Calculated properties

With r2SCAN, we obtain for Ca4Co2NiC5 (C2/m) a total magnetic moment per atom of 0.00 μB per atom.